Computed values

formula, symmetry, case, method, remark, substitution energy E_sub [eV]
YScSb2, "R-3m, No. 166", "Sn_Sb center, 1/14 substitution", PET-OMat-S (machine-learned potential), -, 1.15
La2BiO2, "I4/mmm, No. 139", "Sr_Bi center, 1/5 substitution", PET-OMAD-S (machine-learned potential), -, 0.09
orthorhombic Cu3AsS4, -, "Fe_As center, 1/4 substitution", HSE06, -, 0.09
MgAu6Ge, "P4/mmm, No. 123", "As_Ge center, 1/4 substitution", HSE06, -, 0.05
delafossite YCuO2, "R-3m, No. 166", "Co_Cu center, 1/7 substitution", GGA-PBEsol, -, 0.93
AuCu2GaTe4, "I-42m, No. 121", "Zn_Ga center, 1/4 substitution", LDA, doubtful: it includes the strain energy of another functional's geometry, 0.89
YScN2, "Pmm2, No. 25", "Sb_N center (site 6 of 8), 1/16 substitution", SOGGA, -, 7.50
Sr2AlNbO6, Fm-3m, "Se substituting for Al, 1 in 4", optB88-vdW, doubtful: it includes the strain energy of another functional's geometry, 10.13